DFT results

gaseous IrH2Cl2⁺ (triplet, cation of: dichlorodihydridoiridium) was studied in ωB97X-D3(BJ), where its charge on the Ir atom from Hirshfeld population analysis (HPA) equals 0.52 e, its Hirshfeld charge q(H) per atom equals 0.10 e, its Hirshfeld charge q(Cl) per atom equals 0.14 e, its Hirshfeld spin population on the Ir atom equals 1.09, its Hirshfeld Nα − Nβ for each H atom equals -0.01 and its Hirshfeld Nα − Nβ for each Cl atom equals 0.46.

The Cl(O)-H(i) complex in alpha-Al2O3 (space group #167) (charge +1, spin 1/2, about C1 symmetry, nucleus: O with 4 Al at 1.86 to 2.00 Å and 1 H at 2.04 Å, 2.04 Å from the atom with the most spin, mean of 2 alike) was studied in r²SCAN on HSE06 geometries (remark: this charge is never the stable one; in a test radical the isotropic part was over 25% off the all-electron value), where its isotropic part of the ¹⁷O hyperfine tensor equals -44.0 MHz and its ¹⁷O anisotropic hfi parameter (A∥ − a)/2 equals -10.6 MHz.